Relaxed structures from a DFT study of the aqueous cleavage of the Ge-Ge bond of GeH(GeH3)2-GeH3 (a cluster model of germanium) by F⁻ with NH4⁺; 3 further explicit waters, its parts already together

They can include metastable forms and fragments. Learned potentials proposed many of the starting structures.

The reactants' complex (1 F, 4 Ge, 20 H, 1 N and 3 O atoms, singlet), relaxed in B3LYP-D4 in a continuum of water:
29
pbc="F F F"
Ge -0.491 2.526 -1.202
Ge 1.016 0.79 -0.397
Ge 1.743 -0.643 -2.228
Ge 2.924 1.757 0.77
F -1.319 -1.936 2.164
N -2.616 0.014 1.005
O -2.119 -1.048 -1.592
O 0.83 -0.977 3.306
O -0.679 -2.903 -0.165
H 0.295 3.651 -1.908
H -1.282 3.153 -0.033
H -1.508 1.949 -2.21
H 0.246 -0.084 0.611
H 2.889 0.017 -3.023
H 0.58 -0.919 -3.207
H 2.247 -2.002 -1.692
H 3.845 0.652 1.333
H 3.758 2.633 -0.188
H 2.464 2.641 1.949
H -2.111 -0.747 1.559
H -2.531 -0.229 -0.007
H -2.177 0.925 1.174
H -3.603 0.063 1.274
H -1.542 -1.735 -1.171
H -1.508 -0.477 -2.084
H 0.015 -1.338 2.862
H 1.232 -0.402 2.638
H -0.874 -2.559 0.753
H 0.274 -2.771 -0.289

The products' complex (1 F, 4 Ge, 20 H, 1 N and 3 O atoms, singlet), relaxed in B3LYP-D4 in a continuum of water:
29
pbc="F F F"
Ge -0.551 -1.473 -0.381
Ge 0.654 0.412 0.58
Ge 1.172 0.377 2.955
Ge -2.991 -0.531 2.851
F 2.398 -1.091 0.478
N 1.026 0.477 -3.412
O -1.184 1.7 -2.149
O 2.969 -0.946 -1.993
O -0.708 1.784 0.482
H -0.376 -2.735 0.491
H -2.066 -1.177 -0.482
H -0.046 -1.814 -1.8
H 1.604 1.208 -0.33
H 1.168 -1.068 3.495
H 0.147 1.195 3.774
H 2.574 0.974 3.219
H -3.243 -0.276 4.348
H -4.082 -1.464 2.296
H -3.043 0.81 2.097
H 0.24 0.895 -2.855
H 0.636 -0.192 -4.083
H 1.729 -0.019 -2.804
H 1.499 1.222 -3.934
H 2.78 -1.01 -1.002
H -1.956 1.13 -2.284
H -1.489 1.536 1
H 3.831 -0.51 -2.062
H -1.082 1.762 -1.156
H -1.611 -1.176 2.66

An intermediate (1 F, 4 Ge, 20 H, 1 N and 3 O atoms, singlet), relaxed in B3LYP-D4 in a continuum of water:
29
pbc="F F F"
Ge -0.521 -1.625 -0.452
Ge 1.024 -0.11 0.677
Ge 1.084 0.013 3.112
Ge -3.2 -0.271 2.544
F 2.588 -1.163 0.395
N 0.887 0.327 -3.364
O -0.864 1.96 -1.88
O 3.231 -0.714 -2.191
O -0.948 1.468 0.835
H -0.827 -2.807 0.487
H -1.836 -0.936 -0.848
H 0.168 -2.173 -1.72
H 1.531 1.118 -0.096
H 0.749 1.44 3.585
H 2.494 -0.367 3.61
H 0.06 -0.969 3.71
H -3.441 -0.079 4.115
H -2.901 -1.839 2.649
H -4.752 -0.454 2.193
H 0.276 0.911 -2.741
H 0.356 -0.493 -3.676
H 1.751 0 -2.867
H 1.156 0.878 -4.186
H 3.085 -0.906 -1.236
H -0.964 1.783 -0.915
H -0.723 2.24 1.379
H 3.979 -0.097 -2.211
H -1.757 1.868 -2.246
H -1.685 0.997 1.338

An intermediate (1 F, 4 Ge, 20 H, 1 N and 3 O atoms, singlet), relaxed in B3LYP-D4 in a continuum of water:
29
pbc="F F F"
Ge -0.254 -1.827 0.057
Ge 1.176 -0.036 0.908
Ge 1.63 2.173 -0.026
Ge -2.296 -1.034 3.663
F 2.808 -0.869 0.39
N 0.119 0.426 -3.07
O -1.862 1.053 -1.152
O 2.677 -0.566 -2.324
O -1.022 1.144 1.503
H 0.227 -3.126 0.739
H -1.74 -1.612 0.375
H -0.068 -1.987 -1.463
H 1.387 -0.096 2.435
H 3.077 2.206 -0.557
H 1.483 3.217 1.099
H 0.669 2.545 -1.166
H -3.587 -1.892 3.261
H -2.643 -0.998 5.226
H -1.328 -2.305 3.772
H 0.29 1.294 -3.588
H 1.03 0.059 -2.707
H -0.288 -0.265 -3.709
H -0.559 0.618 -2.293
H 2.811 -0.742 -1.368
H -2.55 0.371 -1.178
H -0.901 2.003 1.94
H 2.796 -1.426 -2.755
H -1.605 1.11 -0.203
H -1.475 0.562 2.19
